[vdW-DF2] IrN2Sr2 (I4/mmm, #139), V_N× center, supercell of 25 atoms: density of states within about 0.4 eV of the Fermi level = 0.719 states/eV per atom
[r²SCAN+D3(BJ)] S4SnTe (C2/m, #12), atomically thin sheet, 1L: electron effective mass = 0.44 electron masses
[r²SCAN+SOC] Nb7ReRh8 (Fmmm, #69), two solute atoms near each other: density of states within about 0.4 eV of the Fermi level = 0.745 states/eV per atom
[HSE06 hybrid DFT] BiFO3S (P21/m, #11), (1 0 0) slab, 9.1 Å thick film: computed smallest direct gap = 4.990 eV
[r²SCAN+SOC] As3Nb5P3Ta (Imm2, #44): density of states within about 0.4 eV of the Fermi level = 0.237 states/eV per atom
[r2SCAN meta-GGA] ZrNb2MoN4 (P3m1), (11-20) surface, 4.5 Å film: surface energy = 2.24 J/m²
[DFT (PBEsol)] Al5Co6Nb (Cmmm, #65), (0 1 0) slab, 6.1 Å thick film (remark: doubtful): largest spin moment on one atom = 0.123 μB
[PET-MAD-S 1.6 (machine-learned potential)] Sn4Sr3Zn2 (C2/m, #12): shear modulus (Hill average) = 22.98 GPa, Young's modulus (Hill average) = 56.88 GPa, Poisson's ratio (Hill average) = 0.238, longitudinal speed of sound in a polycrystal = 3.445 km/s, transverse speed of sound in a polycrystal = 2.021 km/s, elastic Debye temperature = 218.4 K